{"compound": "MoNi", "space_group": "P4/mmm, #123", "method": "SCAN", "remark": "doubtful: it includes the strain energy of another functional's geometry", "formation energy [eV/atom]": 0.06}
{"compound": "WSnLi2O6", "space_group": "R3, #146", "method": "DFT (PBEsol)", "formation energy [eV/atom]": -2.11}